Calculated properties

* MnPS<sub>4</sub> (P2<sub>1</sub>/m, No. 11): r2SCAN+rVV10 formation energy -0.5 eV/atom
* Na<sub>2</sub>BaSiO<sub>4</sub> (I-42m, No. 121): r2SCAN formation energy -2.7 eV/atom
* lithium magnesium indium phosphide (LiMgIn<sub>2</sub>P<sub>3</sub>) (I-4m2, No. 119): r2SCAN formation energy -0.5 eV/atom
* hafnium osmium phosphide (HfOsP) (P-62m, No. 189): r2SCAN formation energy -1.0 eV/atom
* PdGeTeO<sub>6</sub> (P312, No. 149): HSE06 formation energy -1.0 eV/atom
* zinc iron oxide (ZnFeO<sub>2</sub>) (C2/m, No. 12): r2SCAN+U formation energy -1.5 eV/atom
* bismuth mercury iodide (BiHg<sub>3</sub>I<sub>3</sub>) (R3m, No. 160): r2SCAN+rVV10 formation energy -0.2 eV/atom
* chromium vanadium selenide (Cr<sub>2</sub>V<sub>3</sub>Se<sub>6</sub>) (P-31m, No. 162): r2SCAN formation energy -1.0 eV/atom
* nickel platinum silicide (NiPtSi) (P-62m, No. 189): r2SCAN formation energy -0.6 eV/atom
* LiScCl3 (P-1): r2SCAN formation energy -2.1 eV/atom
* silver molybdenum fluoride (AgMoF<sub>8</sub>) (P2<sub>1</sub>, No. 4): r2SCAN+U formation energy -2.2 eV/atom
* calcium manganese nitride (CaMnN) (P4<sub>2</sub>/mmc, No. 131): r2SCAN formation energy -0.8 eV/atom